First-principles data

Formula	Space group	Method	Remark	Result
Ag2Ga2Se3Te	C2	SOGGA	without LO-TO splitting	top zone-centre optical mode 236 cm-1
K2Sn2TeSe5	P1	PBEsol	doubtful: it relaxed to a cell whose proportions differ from the given one's by over 8%	hole effective mass (harmonic mean over directions) 1.453 m_e; arithmetic mean of the Voigt and Reuss shear moduli 5.77 GPa; Young's modulus E in the Hill approximation 15.11 GPa; Hill-averaged Poisson ratio 0.310; aggregate compressional wave velocity VP 2.214 km/s